With r2SCANh, we obtain for Rb4BeAsP (R3m, #160) a calculated band gap of 1.62 eV.